First-principles data

Nb6PtSb in Pm-3
functional: r²SCAN
average Bader volume of Nb: 16.1 Å³
average Bader volume of Pt: 23.3 Å³
average Bader volume of Sb: 23.0 Å³